Relaxed structures from a DFT study of Ti substituting for Si at the (103)[010] symmetric tilt grain boundary in C11b WSi2

They can include metastable forms and reference structures, such as a clean host or a free molecule. Learned potentials proposed many of the starting structures, and made any amorphous part.

A periodic cell (Si139TiW70), relaxed in r2SCAN with the first 15 atoms held:
210
Lattice="8.029 -6.1993 0 8.029 6.1993 0 0 0 28.3494" pbc="T T T"
Si 8.029 -5.702 0
W 6.423 -3.681 0
W 9.635 -3.681 0
Si 4.817 -1.635 0
Si 8.029 -1.635 0
Si 11.241 -1.635 0
Si 3.212 0.497 0
Si 6.423 0.497 0
Si 9.635 0.497 0
Si 12.846 0.497 0
W 4.817 2.518 0
W 8.029 2.518 0
W 11.241 2.518 0
Si 6.423 4.564 0
Si 9.635 4.564 0
Si 8.029 -4.107 2.027
Si 3.212 -2.024 2.025
Si 6.423 -2.024 2.024
Si 9.635 -2.024 2.024
Si 12.847 -2.024 2.024
W 1.605 0.031 2.041
W 4.817 0.031 2.041
W 8.029 0.031 2.041
W 11.24 0.031 2.041
W 14.452 0.031 2.041
Si 3.212 2.092 2.027
Si 6.423 2.092 2.027
Si 9.635 2.092 2.027
Si 12.846 2.092 2.027
Si 8.029 4.175 2.024
W 4.817 -2.452 4.05
W 8.029 -2.453 4.049
W 11.241 -2.453 4.049
Si 3.211 -0.397 4.046
Si 6.423 -0.396 4.045
Si 9.635 -0.396 4.045
Si 12.847 -0.396 4.045
W 6.424 3.747 4.05
Si 8.03 5.803 4.045
Si 6.424 -4.512 4.06
Si 9.635 -4.512 4.059
Si 4.817 1.687 4.06
Si 8.029 1.687 4.06
Si 11.241 1.687 4.06
W 9.635 3.747 4.05
W 8.03 -4.946 6.072
Si 6.422 -2.885 6.06
Si 9.635 -2.886 6.057
Si 1.606 -0.806 6.081
Si 4.816 -0.806 6.079
Si 8.028 -0.805 6.078
Si 11.242 -0.805 6.078
Si 14.454 -0.806 6.079
W 3.21 1.253 6.072
W 6.423 1.253 6.072
W 9.635 1.254 6.073
W 12.847 1.253 6.072
Si 4.818 3.314 6.06
Si 8.029 3.314 6.061
Si 11.24 3.314 6.061
Si 4.817 -3.3 8.105
Si 8.03 -3.299 8.1
Si 11.239 -3.299 8.1
W 3.211 -1.238 8.093
W 6.419 -1.238 8.087
W 9.635 -1.241 8.083
W 12.85 -1.238 8.087
Si 1.606 0.821 8.086
Si 4.813 0.821 8.081
Si 8.028 0.82 8.082
Si 11.241 0.82 8.082
Si 14.456 0.821 8.081
Si 6.424 2.9 8.105
Si 9.635 2.9 8.106
W 8.03 4.961 8.093
Si 8.029 -5.788 10.12
W 6.429 -3.732 10.11
W 9.634 -3.72 10.123
Si 4.815 -1.673 10.106
Si 8.028 -1.674 10.095
Si 11.24 -1.674 10.095
Si 3.211 0.412 10.12
Si 6.413 0.414 10.113
Si 9.635 0.4 10.104
Si 12.856 0.414 10.113
W 4.811 2.468 10.11
W 8.03 2.468 10.12
W 11.239 2.468 10.12
Si 6.425 4.527 10.106
Si 9.634 4.521 10.109
Si 8.035 -4.158 12.143
Si 3.209 -2.074 12.142
Si 6.428 -2.077 12.135
Si 12.841 -2.077 12.135
W 1.606 -0.011 12.119
W 4.817 -0.015 12.134
W 7.993 -0.012 12.071
W 11.276 -0.012 12.071
W 14.453 -0.015 12.134
Si 3.205 2.042 12.143
Si 6.402 2.047 12.13
Si 12.866 2.046 12.129
Si 8.031 4.126 12.142
Si 9.634 -2.051 12.17
Si 9.634 2.009 12.166
Si 6.435 -4.555 14.175
Si 9.635 -4.562 14.175
W 4.826 -2.494 14.175
W 8.027 -2.514 14.175
W 11.242 -2.514 14.175
Si 3.211 -0.471 14.175
Si 6.469 -0.48 14.175
Si 12.799 -0.48 14.175
Ti 9.634 -0.231 14.175
Si 4.806 1.644 14.175
Si 7.95 1.721 14.175
Si 11.319 1.721 14.175
W 6.414 3.706 14.175
W 9.635 3.712 14.175
Si 8.029 5.729 14.175
Si 8.035 -4.158 16.207
Si 3.209 -2.074 16.208
Si 6.428 -2.077 16.215
Si 9.635 -2.051 16.18
Si 12.841 -2.077 16.215
W 1.606 -0.012 16.231
W 4.817 -0.015 16.215
W 14.453 -0.015 16.215
Si 3.205 2.042 16.206
Si 6.403 2.047 16.22
Si 9.634 2.009 16.184
Si 12.866 2.046 16.221
Si 8.031 4.126 16.208
W 7.994 -0.012 16.279
W 11.276 -0.012 16.279
Si 8.029 -5.788 18.23
W 6.429 -3.732 18.24
W 9.635 -3.72 18.227
Si 4.815 -1.673 18.244
Si 3.211 0.411 18.23
Si 6.414 0.414 18.236
Si 9.635 0.399 18.246
Si 12.856 0.414 18.236
W 4.812 2.467 18.24
W 8.03 2.468 18.23
W 11.239 2.468 18.23
Si 6.425 4.527 18.244
Si 9.634 4.521 18.241
Si 8.029 -1.674 18.254
Si 11.24 -1.674 18.254
Si 4.817 -3.3 20.244
Si 8.03 -3.299 20.25
Si 11.239 -3.299 20.25
Si 6.424 2.9 20.244
Si 9.635 2.9 20.244
W 3.211 -1.238 20.257
W 6.419 -1.238 20.262
W 9.635 -1.241 20.266
W 12.851 -1.238 20.262
Si 1.606 0.821 20.264
Si 4.814 0.821 20.269
Si 8.028 0.82 20.268
Si 11.241 0.82 20.268
Si 14.456 0.821 20.269
W 8.03 4.961 20.257
W 8.03 -4.946 22.278
Si 6.423 -2.885 22.29
Si 9.635 -2.885 22.293
Si 1.606 -0.806 22.269
Si 4.816 -0.806 22.27
Si 8.028 -0.805 22.271
Si 11.242 -0.805 22.271
Si 14.454 -0.806 22.27
W 3.21 1.253 22.278
W 6.422 1.254 22.277
W 9.635 1.254 22.277
W 12.847 1.254 22.277
Si 4.818 3.314 22.29
Si 8.029 3.314 22.288
Si 11.24 3.314 22.288
Si 6.424 -4.512 24.29
Si 9.635 -4.512 24.291
W 4.817 -2.452 24.3
W 8.029 -2.452 24.301
W 11.241 -2.452 24.301
Si 3.211 -0.396 24.304
Si 6.423 -0.396 24.304
Si 9.635 -0.396 24.304
Si 12.847 -0.396 24.304
Si 4.817 1.688 24.29
Si 8.029 1.688 24.289
Si 11.241 1.688 24.289
W 6.424 3.747 24.3
W 9.635 3.747 24.3
Si 8.029 5.803 24.304
Si 8.029 -4.107 26.323
Si 3.212 -2.024 26.325
Si 6.423 -2.024 26.325
Si 9.635 -2.024 26.326
Si 12.847 -2.024 26.325
W 1.605 0.031 26.308
W 4.817 0.031 26.308
W 8.028 0.031 26.308
W 11.24 0.031 26.309
W 14.451 0.031 26.308
Si 3.212 2.092 26.323
Si 6.424 2.092 26.322
Si 9.635 2.093 26.322
Si 12.846 2.092 26.322
Si 8.029 4.175 26.325

A periodic cell (Si139TiW70), relaxed in r2SCAN with the first 15 atoms held:
210
Lattice="8.029 -6.1993 0 8.029 6.1993 0 0 0 28.3494" pbc="T T T"
Si 8.029 -5.702 0
W 6.423 -3.681 0
W 9.635 -3.681 0
Si 4.817 -1.635 0
Si 8.029 -1.635 0
Si 11.241 -1.635 0
Si 3.212 0.497 0
Si 6.423 0.497 0
Si 9.635 0.497 0
Si 12.846 0.497 0
W 4.817 2.518 0
W 8.029 2.518 0
W 11.241 2.518 0
Si 6.423 4.564 0
Si 9.635 4.564 0
Si 8.029 -4.109 2.027
Si 3.212 -2.027 2.025
Si 6.423 -2.027 2.025
Si 9.635 -2.027 2.025
Si 12.847 -2.027 2.025
W 1.606 0.028 2.04
W 4.817 0.028 2.041
W 8.029 0.028 2.041
W 11.24 0.028 2.041
W 14.452 0.028 2.04
Si 3.212 2.09 2.027
Si 6.423 2.089 2.027
Si 9.635 2.089 2.027
Si 12.846 2.09 2.027
Si 8.029 4.172 2.025
W 4.818 -2.457 4.049
W 8.029 -2.458 4.05
W 11.241 -2.457 4.05
Si 3.212 -0.402 4.046
Si 6.424 -0.402 4.046
Si 9.635 -0.402 4.047
Si 12.846 -0.402 4.046
W 6.424 3.741 4.05
W 9.634 3.741 4.05
Si 8.029 5.797 4.044
Si 6.423 -4.517 4.059
Si 9.636 -4.517 4.059
Si 4.818 1.682 4.06
Si 8.029 1.682 4.061
Si 11.241 1.682 4.06
W 8.029 -4.956 6.068
Si 6.423 -2.892 6.06
Si 9.635 -2.892 6.06
Si 1.606 -0.814 6.079
Si 4.82 -0.813 6.082
Si 8.029 -0.813 6.082
Si 11.239 -0.813 6.082
Si 14.453 -0.814 6.079
W 3.212 1.246 6.07
W 6.424 1.247 6.073
W 9.634 1.247 6.073
W 12.845 1.246 6.07
Si 4.817 3.307 6.06
Si 8.029 3.307 6.062
Si 11.24 3.306 6.06
Si 4.816 -3.305 8.103
Si 8.029 -3.308 8.091
Si 11.242 -3.305 8.103
W 3.212 -1.249 8.087
W 6.425 -1.245 8.095
W 9.633 -1.245 8.095
W 12.846 -1.249 8.087
Si 1.606 0.808 8.079
Si 4.818 0.812 8.085
Si 8.029 0.812 8.087
Si 11.24 0.811 8.085
Si 14.451 0.808 8.08
Si 6.421 2.89 8.105
Si 9.637 2.89 8.105
W 8.029 4.959 8.1
Si 8.029 -5.793 10.124
W 6.404 -3.739 10.085
W 9.654 -3.739 10.084
Si 4.817 -1.676 10.11
Si 8.028 -1.696 10.131
Si 11.24 -1.676 10.11
Si 3.218 0.395 10.112
Si 6.423 0.408 10.121
Si 9.634 0.408 10.121
Si 12.84 0.395 10.112
W 4.811 2.458 10.121
W 8.029 2.461 10.109
W 11.246 2.457 10.121
Si 6.418 4.511 10.102
Si 9.639 4.511 10.102
Si 3.225 -2.09 12.148
Si 12.833 -2.091 12.147
W 1.639 -0.072 12.117
W 14.419 -0.073 12.116
W 4.816 -0.015 12.131
W 8.029 0.016 12.129
W 11.242 -0.015 12.132
Si 6.418 2.044 12.146
Si 9.639 2.044 12.146
Si 8.029 4.1 12.14
Ti 8.028 -4.194 12.185
Si 6.426 -2.051 12.167
Si 9.631 -2.051 12.167
Si 3.168 2.041 12.154
Si 12.889 2.041 12.154
Si 6.423 -4.524 14.217
Si 9.635 -4.524 14.217
W 4.806 -2.492 14.194
W 8.029 -2.46 14.226
W 11.252 -2.492 14.194
Si 3.21 -0.472 14.178
Si 6.413 -0.459 14.182
Si 9.644 -0.459 14.182
Si 12.847 -0.472 14.178
Si 4.815 1.657 14.175
Si 8.029 1.655 14.179
Si 11.243 1.657 14.175
W 6.426 3.706 14.177
W 9.632 3.706 14.177
Si 8.029 5.754 14.168
Si 8.029 -4.137 16.245
Si 3.206 -2.063 16.206
Si 6.41 -2.061 16.228
Si 9.648 -2.061 16.228
Si 12.851 -2.063 16.206
W 1.6 0 16.219
W 4.815 -0.003 16.226
W 8.03 -0.011 16.229
W 11.244 -0.003 16.227
W 14.459 0 16.219
Si 6.423 2.048 16.203
Si 9.634 2.048 16.203
Si 3.22 2.056 16.221
Si 12.838 2.056 16.221
Si 8.029 4.131 16.201
Si 8.029 -5.777 18.234
W 6.419 -3.72 18.247
W 9.639 -3.72 18.247
Si 3.212 0.422 18.233
Si 6.423 0.422 18.233
Si 9.635 0.422 18.233
Si 12.846 0.422 18.233
W 4.821 2.479 18.236
W 8.029 2.478 18.232
W 11.237 2.479 18.236
Si 6.425 4.537 18.244
Si 9.633 4.537 18.244
Si 4.813 -1.66 18.251
Si 8.029 -1.661 18.252
Si 11.245 -1.66 18.251
Si 6.425 2.909 20.247
Si 9.633 2.909 20.247
Si 4.815 -3.29 20.251
Si 8.029 -3.29 20.252
Si 11.243 -3.29 20.251
W 3.21 -1.229 20.259
W 6.422 -1.228 20.261
W 9.636 -1.228 20.261
W 12.848 -1.229 20.259
Si 1.606 0.83 20.269
Si 4.818 0.83 20.267
Si 8.029 0.83 20.267
Si 11.24 0.83 20.267
Si 14.452 0.83 20.269
W 8.029 4.97 20.257
W 8.029 -4.938 22.279
Si 6.423 -2.877 22.291
Si 9.635 -2.877 22.291
Si 1.606 -0.798 22.271
Si 4.817 -0.798 22.271
Si 8.029 -0.798 22.271
Si 11.241 -0.798 22.271
Si 14.453 -0.798 22.271
W 3.212 1.261 22.279
W 6.423 1.261 22.278
W 9.634 1.261 22.278
W 12.845 1.261 22.279
Si 4.818 3.322 22.291
Si 8.029 3.322 22.29
Si 11.239 3.322 22.291
Si 6.423 -4.506 24.291
Si 9.635 -4.506 24.291
W 4.817 -2.447 24.301
W 8.029 -2.447 24.301
W 11.241 -2.447 24.301
Si 3.212 -0.391 24.304
Si 6.423 -0.391 24.304
Si 9.635 -0.391 24.304
Si 12.846 -0.391 24.304
Si 4.818 1.693 24.291
Si 8.029 1.693 24.29
Si 11.241 1.693 24.29
W 6.423 3.752 24.301
W 9.634 3.753 24.301
Si 8.029 5.808 24.305
Si 8.029 -4.103 26.323
Si 3.212 -2.021 26.326
Si 6.423 -2.021 26.326
Si 9.635 -2.021 26.326
Si 12.847 -2.021 26.326
W 1.605 0.034 26.309
W 4.817 0.034 26.308
W 8.028 0.034 26.308
W 11.24 0.034 26.308
W 14.452 0.034 26.308
Si 3.212 2.096 26.323
Si 6.423 2.096 26.323
Si 9.635 2.096 26.323
Si 12.847 2.096 26.323
Si 8.029 4.178 26.326

A periodic cell (Si139TiW70), relaxed in r2SCAN with the first 15 atoms held:
210
Lattice="8.029 -6.1993 0 8.029 6.1993 0 0 0 28.3494" pbc="T T T"
Si 8.029 -5.702 0
W 6.423 -3.681 0
W 9.635 -3.681 0
Si 4.817 -1.635 0
Si 8.029 -1.635 0
Si 11.241 -1.635 0
Si 3.212 0.497 0
Si 6.423 0.497 0
Si 9.635 0.497 0
Si 12.846 0.497 0
W 4.817 2.518 0
W 8.029 2.518 0
W 11.241 2.518 0
Si 6.423 4.564 0
Si 9.635 4.564 0
Si 8.029 -4.107 2.027
Si 3.212 -2.024 2.024
Si 6.423 -2.025 2.024
Si 9.635 -2.025 2.025
Si 12.847 -2.025 2.024
W 1.605 0.031 2.042
W 4.817 0.031 2.04
W 8.029 0.031 2.041
W 11.24 0.031 2.041
W 14.452 0.03 2.04
Si 3.212 2.092 2.027
Si 6.424 2.092 2.027
Si 9.635 2.092 2.028
Si 12.846 2.092 2.027
Si 8.029 4.175 2.024
W 4.817 -2.453 4.05
W 8.028 -2.453 4.048
W 11.241 -2.453 4.049
Si 3.212 -0.397 4.045
Si 6.423 -0.397 4.046
Si 9.635 -0.397 4.046
Si 12.846 -0.397 4.046
W 6.423 3.746 4.05
W 9.635 3.747 4.05
Si 8.029 5.802 4.045
Si 6.423 -4.513 4.06
Si 9.635 -4.512 4.058
Si 4.818 1.686 4.06
Si 8.03 1.687 4.061
Si 11.24 1.687 4.061
W 8.028 -4.947 6.071
Si 6.422 -2.887 6.059
Si 9.635 -2.886 6.059
Si 1.606 -0.807 6.08
Si 4.817 -0.807 6.078
Si 8.03 -0.805 6.078
Si 11.239 -0.805 6.078
Si 14.453 -0.807 6.078
W 3.212 1.252 6.071
W 6.423 1.251 6.073
W 9.634 1.255 6.073
W 12.846 1.251 6.073
Si 4.818 3.313 6.059
Si 8.029 3.313 6.062
Si 11.24 3.313 6.062
Si 4.814 -3.302 8.105
Si 8.025 -3.302 8.095
Si 11.244 -3.302 8.095
W 3.213 -1.241 8.091
W 6.424 -1.239 8.093
W 9.634 -1.234 8.078
W 12.845 -1.239 8.093
Si 1.605 0.815 8.081
Si 4.816 0.819 8.084
Si 8.03 0.823 8.088
Si 11.239 0.823 8.088
Si 14.452 0.819 8.084
Si 6.427 2.897 8.105
Si 9.635 2.898 8.107
W 8.028 4.959 8.091
Si 8.023 -5.797 10.121
W 6.411 -3.734 10.109
W 9.634 -3.745 10.104
Si 4.814 -1.674 10.11
Si 8.011 -1.674 10.083
Si 11.258 -1.673 10.083
Si 3.217 0.402 10.121
Si 6.42 0.416 10.117
Si 9.634 0.39 10.147
Si 12.848 0.416 10.117
W 4.829 2.465 10.11
W 8.034 2.466 10.121
W 11.235 2.466 10.121
Si 6.425 4.525 10.11
Si 9.634 4.527 10.108
Si 8.025 -4.172 12.146
Si 3.211 -2.076 12.148
Si 6.454 -2.077 12.148
Si 12.815 -2.077 12.148
Ti 9.635 -2.031 12.124
W 1.605 -0.034 12.132
W 4.812 -0.014 12.124
W 14.457 -0.014 12.124
Si 3.214 2.027 12.146
Si 6.414 2.056 12.149
Si 12.854 2.056 12.149
Si 8.029 4.123 12.148
W 7.991 0.043 12.158
W 11.277 0.043 12.158
Si 9.634 2.071 12.153
Si 6.426 -4.55 14.178
Si 9.635 -4.532 14.165
W 4.821 -2.493 14.175
W 8.009 -2.502 14.223
W 11.261 -2.503 14.223
Si 3.21 -0.473 14.179
Si 6.403 -0.471 14.19
Si 9.634 -0.495 14.207
Si 12.866 -0.471 14.19
Si 4.814 1.649 14.178
Si 8.027 1.669 14.189
Si 11.243 1.669 14.189
W 6.42 3.706 14.175
W 9.635 3.708 14.185
Si 8.03 5.726 14.178
Si 8.035 -4.166 16.215
Si 3.215 -2.071 16.209
Si 6.422 -2.078 16.217
Si 9.635 -2.081 16.245
Si 12.848 -2.078 16.217
W 1.607 -0.015 16.232
W 4.823 -0.015 16.221
W 8.04 -0.017 16.231
W 11.231 -0.017 16.231
W 14.448 -0.015 16.221
Si 3.205 2.033 16.215
Si 6.425 2.039 16.205
Si 9.635 2.046 16.212
Si 12.844 2.039 16.205
Si 8.025 4.128 16.209
Si 8.03 -5.787 18.235
W 6.422 -3.731 18.236
W 9.635 -3.734 18.249
Si 4.817 -1.672 18.247
Si 3.211 0.413 18.235
Si 6.422 0.412 18.232
Si 9.635 0.411 18.233
Si 12.848 0.412 18.232
W 4.819 2.469 18.236
W 8.027 2.469 18.233
W 11.242 2.469 18.233
Si 6.424 4.528 18.247
Si 9.635 4.529 18.244
Si 8.029 -1.671 18.252
Si 11.241 -1.671 18.252
Si 4.818 -3.299 20.247
Si 8.029 -3.299 20.25
Si 6.423 2.901 20.247
Si 9.635 2.901 20.245
Si 11.241 -3.299 20.25
W 3.213 -1.239 20.259
W 6.423 -1.237 20.26
W 9.635 -1.237 20.262
W 12.847 -1.237 20.26
Si 1.606 0.82 20.27
Si 4.818 0.821 20.267
Si 8.029 0.822 20.267
Si 11.241 0.822 20.267
Si 14.452 0.821 20.267
W 8.029 4.961 20.259
W 8.028 -4.945 22.279
Si 6.423 -2.884 22.29
Si 9.635 -2.884 22.291
Si 1.606 -0.805 22.27
Si 4.817 -0.805 22.271
Si 8.029 -0.805 22.27
Si 11.241 -0.804 22.271
Si 14.453 -0.805 22.271
W 3.212 1.254 22.279
W 6.423 1.255 22.278
W 9.635 1.255 22.276
W 12.846 1.255 22.277
Si 4.818 3.315 22.29
Si 8.029 3.315 22.29
Si 11.241 3.315 22.289
Si 6.423 -4.511 24.29
Si 9.635 -4.511 24.291
W 4.817 -2.452 24.3
W 8.029 -2.452 24.301
W 11.241 -2.452 24.301
Si 3.212 -0.396 24.304
Si 6.423 -0.396 24.304
Si 9.635 -0.396 24.304
Si 12.846 -0.396 24.304
Si 4.818 1.688 24.29
Si 8.029 1.688 24.29
Si 11.241 1.688 24.29
W 6.423 3.748 24.3
W 9.635 3.747 24.3
Si 8.029 5.803 24.304
Si 8.029 -4.106 26.323
Si 3.212 -2.024 26.325
Si 6.423 -2.023 26.326
Si 9.635 -2.024 26.326
Si 12.847 -2.024 26.325
W 1.605 0.031 26.309
W 4.817 0.032 26.308
W 8.028 0.032 26.308
W 11.24 0.032 26.308
W 14.452 0.032 26.308
Si 3.212 2.093 26.323
Si 6.423 2.093 26.323
Si 9.635 2.093 26.323
Si 12.847 2.093 26.322
Si 8.029 4.176 26.326

A periodic cell (Si139TiW70), relaxed in r2SCAN with the first 15 atoms held:
210
Lattice="8.029 -6.1993 0 8.029 6.1993 0 0 0 28.3494" pbc="T T T"
Si 8.029 -5.702 0
W 6.423 -3.681 0
W 9.635 -3.681 0
Si 4.817 -1.635 0
Si 8.029 -1.635 0
Si 11.241 -1.635 0
Si 3.212 0.497 0
Si 6.423 0.497 0
Si 9.635 0.497 0
Si 12.846 0.497 0
W 4.817 2.518 0
W 8.029 2.518 0
W 11.241 2.518 0
Si 6.423 4.564 0
Si 9.635 4.564 0
Si 8.029 -4.106 2.026
Si 3.212 -2.024 2.023
Si 6.423 -2.024 2.023
Si 9.635 -2.024 2.024
Si 12.847 -2.024 2.024
W 1.605 0.031 2.039
W 4.817 0.031 2.04
W 8.029 0.032 2.04
W 11.24 0.032 2.04
W 14.452 0.031 2.039
Si 3.212 2.093 2.026
Si 6.423 2.093 2.026
Si 9.635 2.093 2.026
Si 12.847 2.093 2.026
Si 8.029 4.175 2.023
W 4.817 -2.452 4.047
W 8.029 -2.452 4.048
W 11.241 -2.452 4.048
Si 3.212 -0.396 4.044
Si 6.423 -0.396 4.045
Si 9.635 -0.396 4.045
Si 12.846 -0.396 4.045
W 6.423 3.747 4.047
W 9.635 3.748 4.048
Si 8.029 5.803 4.044
Si 6.423 -4.512 4.058
Si 9.635 -4.512 4.058
Si 4.818 1.688 4.058
Si 8.029 1.688 4.059
Si 11.24 1.688 4.059
W 8.028 -4.945 6.068
Si 6.422 -2.884 6.058
Si 9.634 -2.884 6.058
Si 1.606 -0.804 6.077
Si 4.817 -0.806 6.077
Si 8.029 -0.805 6.078
Si 11.24 -0.805 6.079
Si 14.453 -0.806 6.077
W 3.212 1.254 6.068
W 6.423 1.254 6.071
W 9.634 1.256 6.07
W 12.846 1.254 6.071
Si 4.818 3.316 6.058
Si 8.029 3.315 6.058
Si 11.24 3.315 6.058
Si 4.815 -3.299 8.099
Si 8.029 -3.296 8.096
Si 11.24 -3.296 8.096
W 3.212 -1.238 8.086
W 6.422 -1.239 8.088
W 9.634 -1.233 8.086
W 12.847 -1.239 8.088
Si 1.605 0.821 8.079
Si 4.818 0.821 8.079
Si 8.029 0.822 8.084
Si 11.24 0.822 8.084
Si 14.451 0.821 8.079
Si 6.425 2.901 8.099
Si 9.634 2.9 8.103
W 8.028 4.961 8.086
Si 8.024 -5.789 10.107
W 6.424 -3.731 10.116
W 9.634 -3.724 10.088
Si 4.816 -1.672 10.103
Si 8.03 -1.667 10.102
Si 11.237 -1.667 10.102
Si 3.215 0.411 10.106
Si 6.423 0.411 10.118
Si 9.634 0.411 10.118
Si 12.845 0.411 10.118
W 4.815 2.469 10.115
W 8.028 2.466 10.114
W 11.241 2.466 10.114
Si 6.423 4.528 10.103
Si 9.634 4.523 10.1
Si 8.021 -4.151 12.106
Si 3.213 -2.083 12.145
Si 6.416 -2.07 12.133
Si 12.852 -2.07 12.133
W 1.605 -0.009 12.097
W 4.822 -0.025 12.12
W 8.032 -0.014 12.123
W 11.237 -0.014 12.123
W 14.447 -0.025 12.12
Si 3.218 2.049 12.105
Si 6.42 2.037 12.148
Si 9.634 2.036 12.145
Si 12.848 2.037 12.148
Si 8.026 4.116 12.145
Si 9.634 -2.088 12.157
Si 6.453 -4.557 14.175
Ti 9.636 -4.551 14.176
W 4.812 -2.5 14.175
W 7.995 -2.441 14.175
W 11.274 -2.44 14.175
Si 3.215 -0.484 14.175
Si 6.421 -0.472 14.175
Si 12.847 -0.472 14.175
Si 9.634 -0.447 14.175
Si 4.787 1.642 14.175
Si 8.027 1.642 14.175
Si 11.242 1.642 14.175
W 6.428 3.699 14.175
W 9.634 3.674 14.175
Si 8.025 5.717 14.175
Si 8.021 -4.151 16.245
Si 3.213 -2.083 16.206
Si 6.416 -2.07 16.217
Si 9.634 -2.088 16.193
Si 12.853 -2.07 16.217
W 4.822 -0.025 16.229
W 8.032 -0.014 16.227
W 11.238 -0.014 16.228
W 14.448 -0.025 16.229
Si 3.219 2.049 16.246
Si 6.421 2.037 16.202
Si 9.634 2.036 16.206
Si 12.848 2.036 16.202
Si 8.027 4.116 16.206
W 1.606 -0.009 16.254
Si 8.025 -5.789 18.244
W 6.424 -3.731 18.234
Si 4.816 -1.672 18.247
Si 8.031 -1.667 18.248
Si 11.238 -1.667 18.248
Si 3.215 0.41 18.244
Si 6.423 0.411 18.232
Si 9.634 0.411 18.232
Si 12.846 0.411 18.232
W 4.816 2.469 18.235
W 8.028 2.466 18.236
W 11.241 2.466 18.236
Si 6.423 4.527 18.247
W 9.634 -3.724 18.262
Si 9.634 4.523 18.25
Si 9.635 2.9 20.247
Si 4.815 -3.299 20.25
Si 8.029 -3.296 20.254
Si 11.241 -3.296 20.254
W 3.213 -1.238 20.264
W 6.422 -1.239 20.262
W 9.635 -1.233 20.265
W 12.847 -1.239 20.262
Si 1.606 0.821 20.271
Si 4.818 0.821 20.271
Si 8.029 0.822 20.266
Si 11.24 0.822 20.267
Si 14.451 0.821 20.271
Si 6.425 2.901 20.25
W 8.028 4.961 20.264
W 8.028 -4.945 22.282
Si 6.422 -2.884 22.292
Si 9.634 -2.884 22.292
Si 1.606 -0.804 22.273
Si 4.817 -0.806 22.272
Si 8.029 -0.805 22.271
Si 11.24 -0.805 22.271
Si 14.453 -0.806 22.272
W 3.212 1.255 22.282
W 6.423 1.254 22.279
W 9.634 1.256 22.28
W 12.846 1.254 22.279
Si 4.818 3.316 22.292
Si 8.029 3.315 22.292
Si 11.24 3.315 22.292
Si 6.423 -4.511 24.291
Si 9.635 -4.511 24.291
W 4.817 -2.452 24.303
W 8.029 -2.451 24.302
W 11.24 -2.452 24.302
Si 3.212 -0.396 24.306
Si 6.423 -0.396 24.305
Si 9.635 -0.395 24.304
Si 12.846 -0.396 24.305
Si 4.818 1.688 24.292
Si 8.029 1.688 24.291
Si 11.24 1.688 24.291
W 6.423 3.747 24.303
W 9.635 3.748 24.302
Si 8.029 5.804 24.306
Si 8.029 -4.106 26.323
Si 3.212 -2.024 26.326
Si 6.423 -2.024 26.326
Si 9.635 -2.024 26.326
Si 12.847 -2.024 26.326
W 1.605 0.031 26.311
W 4.817 0.032 26.31
W 8.028 0.032 26.31
W 11.24 0.032 26.31
W 14.451 0.032 26.31
Si 3.212 2.093 26.323
Si 6.423 2.093 26.323
Si 9.635 2.093 26.323
Si 12.847 2.093 26.323
Si 8.029 4.176 26.326
